rev-vdW-DF2//r²SCAN+rVV10 gives the reaction H2(g) + Cl* → H* + HCl(g) (exchange with a surface group; the two bonds swap partners) at a surface Si atom that is rebonded to a step on Cl/Si(001)-(2×1) with rebonded SB-type steps (4.73 nm² supercell) (remark: not checked against measurements; includes a rearrangement after desorption) a desorption energy E_des (gaseous product) of -0.09 eV. PBEsol on r²SCAN+rVV10 geometries predicts that Y substituting for Hf at a (011)-oriented head-to-tail 90° domain wall in ferroelectric orthorhombic HfO2 (Pca21) (one defect of charge -1 per 74 Å² of twin boundary, at (0, 0, 0) in the nonpolar parent cell, b and c swapped across the boundary by (a,c,b)) (remark: not checked against measurements; the periodic cell distorts the wall's potential step; uncorrected for its images' field, which can attract the wall) has a defect binding energy at the domain wall, where positive values favor binding of 0.028 eV and a magnitude of the energy change of the defect from one domain to the other of 0.001 eV. r2SCAN meta-GGA predicts that O vacancy near the amorphous Al2O3/amorphous InGaZnO4 interface (interface 2, depth 0.4 Å into a-Al2O3, CN(Al) = 2, CN(In) = 2, Fermi energy at the a-InGaZnO4 VBM, molecular O2 as reference) (remark: one site in one model; not checked against measurements) has a formation energy, charge state +1 of 3.52 eV and a formation energy, charge state 0 of 5.19 eV. r²SCAN+rVV10 predicts that planar-constrained hexagonal h-Ga0.75Sc0.25N with 4.17% of the cations replaced by Lu (fully relaxed, single Ga34Sc12Lu2N48 SQS) (remark: not checked against measurements) has a relative energy with respect to the wurtzite phase of 240.1 meV per formula unit. r²SCAN + spin-orbit coupling + Boltzmann transport with a constant mean free path gives Lu3Pt4 (R-3) (r2SCAN structure) (remark: not checked against measurements) a relative resistivity change in a transverse magnetic field (orbital effect, averaged over three axes, B times mean free path of 100 T nm) of 2.4 %, a relative resistivity change in a transverse magnetic field (orbital effect, averaged over three axes, B times mean free path of 1000 T nm) of 58 %, an ordinary (orbital) longitudinal magnetoresistance averaged over three axes at a field–mean-free-path product of 100 T nm of 1.2 % and an ordinary (orbital) longitudinal magnetoresistance averaged over three axes at a field–mean-free-path product of 1000 T nm of 23 %. RPBE//rev-vdW-DF2 predicts that the reaction RhCp(CO)2* → Rh(cyclo[CCHCHCHCH])(CO)2* + H* on Rh(111) precovered with 5.7 CO per nm² (supercell area of 1.57 nm²) (remark: the barrier may be too high, as the path starts above the reactants' lowest state; the clean surface's value is doubtful; the clean surface's cell may differ in width) has a ΔE_a,app (covered − clean), with gas-phase reference states of 0.56 eV. RPBE on r²SCAN+rVV10 geometries gives a wurtzite Al0.67Sc0.33N (0001) film sandwiched between short-circuited SrO-terminated SrNbO3(001) electrodes (8 cation planes thick, ordered alloy with zigzag chains of the rarer cation, cubic perovskite SrNbO3 strained to fit the film, abrupt single-domain model) (remark: not checked against measurements; an electrode reconstructed; carriers spilled into the film in r2SCAN+rVV10, so barriers and fields reflect a pinned band edge, not the interface) an out-of-plane internal field E_int in the film (positive if parallel to the polarization) of -12.7 MV/cm. optB88-vdW//rev-vdW-DF2 predicts that RhH(PF3)4 adsorbed on Si-terminated MnP-type RhSi(011) (axes b < a < c) (remark: the same calculation in rev-vdW-DF2 missed its lab check on binding energies) has a G_ads (harmonic), 10 Pa, 200 °C of 0.49 eV, a G_ads (harmonic), 10 Pa, 300 °C of 0.77 eV and a G_ads (harmonic), 10 Pa, 400 °C of 1.04 eV. B2GP-PLYP-D3(BJ)//ωB97X-D3(BJ) gives the gas-phase dissociative ionization e⁻ + InMe(O2CH) → In(O2CH)⁺ + CH3 + 2 e⁻ (remark: not checked against measurements) a thermodynamic energy threshold E_thr at 0 K of 9.76 eV. r²SCAN+rVV10//rev-vdW-DF2 gives NiHCl* → NiCl* + H* on Ni(111) (remark: the same calculation in rev-vdW-DF2 missed its lab check) an E_TS − E_IS, with the adsorbed reactant as initial state of 0.29 eV. ωB97M-V//ωB97X-D3(BJ) gives the gas-phase dissociative electron attachment e⁻ + SnCl3(StBu) → SnCl2(StBu)⁻ + Cl (remark: not checked against measurements) a thermodynamic energy threshold E_thr at 0 K of 0.05 eV. PBEsol + Landauer transport predicts that the bcc Mo(110) / 7 atomic planes of bcc Ta(110) / bcc Mo(110) junction (listed from the bottom up, strained by up to 3.1%, close-packed rows parallel) (remark: the same calculation in r2SCAN missed its lab check on sharp joins of pure metals; an idealized interface) has a Sharvin-corrected specific resistance of 0.740 fΩ m², a 1 − T̄ (T̄ = mean electron transmission probability) of 46.4 % and a specific Landauer conductance (per unit area) of 0.6266 ×10¹⁵ S/m². HISS predicts that a substitutional fluorine impurity (F_O) in an amorphous oxide of In and Zn in the atomic ratio 1:5 (remark: a learned potential made the glass; not checked against measurements; some of its traps are shallow in r2SCAN, and may ionise in a larger cell) has a site-to-site variation (standard deviation) of the +1/-1 defect level of 0.31 eV. r2SCAN meta-GGA gives aluminum-doped HfO2, monoclinic P21/c polymorph, 12.5% cation-site substitution, 3.12% of O sites vacant as compensation (epitaxial constraint: polar phase (111), biaxial strain -2%, orientation of lowest energy for this phase, 1 SQS, Hf28Al4O62) (remark: not checked against measurements) a min(a_pc, b_pc, c_pc) of 5.029 Å, an intermediate pseudo-cubic cell parameter of 5.100 Å and a longest pseudocubic lattice parameter of 5.323 Å. LAK on r²SCAN geometries gives an In atom (with a share of the trapped electrons; neighbours O at 2.05, 2.08, 2.27, 2.33 and 2.59 Å; nearest metal In at 2.82 Å; 3.59 Å from the defect) at interstitial H (charge -1; as a hydroxyl; nearest metals Zn at 2.2 Å, In at 2.5 Å, In at 2.7 Å, Ga at 3.3 Å and Ga at 3.3 Å) in a-In–Ga–Zn–O with cation ratio In:Ga:Zn = 3:1:2 (remark: such values missed their lab check, which had only other elements; a learned potential made the glass; the structure isn't a minimum in HSE06; it may ionize in a larger cell; metals trap two of the electrons, and in HSE06 such forms are almost never as stable as charge +1; includes a lasting rearrangement of the glass) a C_Q (e²qQ/h) of ¹¹⁵In of 243 MHz and a η (EFG) of 0.79. HSE06 hybrid DFT predicts that O interstitial in a TiN(001)/amorphous Al2O3/TiN(001) stack with 5.2 additional O per nm² (3.2 angstrom beneath interface no. 1 within the electrode, 8.6×10¹³ per square centimetre) (remark: one site in one model; only its sign was checked against measurements) has a shift of the metal/oxide barrier for electrons (positive toward higher effective work function) of -0.06 eV. HSE06 on r²SCAN geometries predicts that an O atom (neighbours Zn at 1.95 Å (which has 4 O), Zn at 1.97 Å (5 O), Zn at 1.98 Å (3 O), In at 2.21 Å (4 O); 2.68 Å from the defect) at interstitial H (charge -1; as H on metal; nearest metals Zn at 1.6 Å, In at 2.0 Å, Zn at 2.8 Å, Zn at 3.5 Å and Zn at 3.6 Å) in a-In–Ga–Zn–O with cation ratio In:Ga:Zn = 2:1:2 (remark: such values missed their lab check; a learned potential made the glass; usually not the lowest form at this charge) has a ¹⁷O quadrupole coupling constant (C_Q) of 3.07 MHz and a η (EFG) of 0.61. vdW-DF2 gives ZrCl4 adsorbed on bare Cu(100) (coverage 0.99 per nm², intact) (remark: the same calculation in r2SCAN+rVV10 missed its lab check) a ΔE_ads (negative means binding) of -0.50 eV. B2GP-PLYP-D3(BJ)//ωB97X-D3(BJ) gives the gas-phase dissociation InMePh → InMe + Ph (remark: not checked against measurements) a 0 K bond dissociation energy of 1.58 eV. r2SCAN meta-GGA predicts that an In atom (bonded to 4 O; 3.88 Å from the defect) at an O vacancy holding two H (charge +2; as one H on metal and a hydroxyl; the missing O was bonded to 4 In and 1 Zn; nearest metals Zn at 2.0 Å, In at 2.3 Å, In at 2.6 Å, In at 2.7 Å and In at 2.8 Å) in indium zinc oxide (amorphous, 5 In per 1 Zn) (remark: such values missed their lab check, which had only other elements; a learned potential made the glass) has a C_Q (e²qQ/h) of ¹¹⁵In of 319 MHz and a η (EFG) of 0.88. r²SCAN+rVV10 predicts that one CO2 molecule on a freestanding h-BN monolayer with one hydrogen-passivated nanopore (a six-atom hexagon removed, 6 rim atoms, one H per rim atom) (remark: r2SCAN+rVV10 missed its lab check on the few such cases measured; bonds of the sheet break open; the molecule pulls one of the sheet's atoms from its place; one such state, which may not be the lowest) has an energy relative to the free gas (chemisorbed) of -0.71 eV. harmonic transition-state theory on r²SCAN+rVV10//rev-vdW-DF2 gives the reaction CH3CH2OH* + F* → CH3CH2O* + HF* on Mo(110) precovered with 10.7 F per nm² (1.12 nm² cell) (remark: the same calculation in rev-vdW-DF2 missed its lab check on clean surfaces' barriers; the layer rearranges into a higher form than its reference, and a lower one may exist; the layer has a lower arrangement that the search missed) a log10 of the site-normalized forward rate constant in s⁻¹ at unit coverages, 200 °C of 5.4, a log10 of the site-normalized forward rate constant in s⁻¹ at unit coverages, 300 °C of 6.9 and a log10 of the site-normalized forward rate constant in s⁻¹ at unit coverages, 400 °C of 8.0. r2SCAN meta-GGA predicts that interstitial molecular O2 in amorphous indium zinc oxide (In:Zn = 1:2) (site bordering a void, molecular O2 with S = 1 for q = 0, O–In bond length 2.62 Å, other O without metal bonds) (remark: a learned potential made the glass; not checked against measurements, and a related check on crystals missed; one site in one model) has an E_c − ε(2-/0) of 0.31 eV, an E_c − ε(-/0) of 0.46 eV and an E_c − ε(2-/-) of 0.16 eV. RPBE at r²SCAN's lattice gives Al on Y's site next to Si on Y's site in cubic Y2O3 (Ia-3) (charge -1, C1 symmetry, local vibrational mode: the 3rd highest of 5 found about its light atoms, mainly a stretch of O-Al) (remark: its lab check passed, but had no case like this; the structure may be metastable in r2SCAN) a harmonic vibrational wavenumber of 651 cm⁻¹.